Simulation summary

At the HSE level, Li2OsO5 [Cc] shows a theoretical E<sub>g</sub> of 2.9 eV.